Simulation summary

Compound, System, Functional, Remark, Result
Si_Hf defect at the head-to-tail 90° (011) domain wall in Pca21 HfO₂, "domains related by the b/c axis swap (a,c,b), defect charge 0, position (0, 0, 0) in the non-polar parent unit cell, 74 Å² of wall per defect, wall motion without O leaving its cation tetrahedron", HSE06 on r2SCAN+rVV10 geometries, not checked against measurements, barrier for the same area of wall without the defect 0.060 eV
"hydroxylated α-cristobalite SiO₂(101) (single silanols, 4.9 OH/nm²)", "Br atom (bonded to Al; accepting an H bond from O; one of 2 alike) of intact adsorbed AlBr3, areal coverage of 0.61 per square nanometer", r2SCAN ΔSCF on r2SCAN+rVV10 geometries, not checked against measurements, core-level Br 3d5/2 binding-energy shift (relative to Br bonded to Al in gaseous AlBr3) -1.24 eV; initial-state part of the Br 3d5/2 shift (relative to Br bonded to Al in gaseous AlBr3) -0.59 eV; final-state (screening) part of the Br 3d5/2 shift (relative to Br bonded to Al in gaseous AlBr3) -0.65 eV
clean AlN(101̄0) surface, "C atom (in C2H3O2; bonded to 2 O and C) of reacted acetic acid (split into C2H3O2 (on Al) and H (on N)), areal coverage of 1.08 per square nanometer", r2SCAN on r2SCAN+rVV10 geometries, "other products may be lower; less sure, as electrons probably drifted into a level that the hole pulls down", "Bader charge of C (with the core hole, counting its charge) 0.47 e; adsorbate's gain of Bader electrons with the core hole (which overstates the charge transfer) 0.56"
pristine CoSi₂(111) terminated by a complete Si–Co–Si triple layer, "Cl atom (bonded to Ta; Cl-Ta 2.28 Å; one of 2 alike) of intact adsorbed TaCl5, areal coverage of 0.91 per square nanometer", RPBE ΔSCF on r2SCAN+rVV10 geometries, "its lab check passed, but had no case like this; at best metastable, as a reacted form is lower", "core-level Cl 2p3/2 binding energy (from the Fermi level, calibrated to one measured line) 198.48 eV"